First-principles data

An O atom (bonded to 1 In, 1 Ga and 1 Zn; 2.97 Å from the defect) at an O vacancy holding two H (charge 0; as two H on metals; the missing O was bonded to 2 In and 2 Zn; nearest metals Zn at 2.1 Å, In at 2.2 Å, Zn at 2.6 Å, In at 3.2 Å and Ga at 3.4 Å) in underdense amorphous InGaZnO4 of density 5.24 g/cm³ was studied in LAK on r²SCAN geometries (remark: such values missed their lab check; a learned potential made the glass; includes a lasting rearrangement of the glass), where its oxygen-17 quadrupolar coupling C_Q equals 5.23 MHz.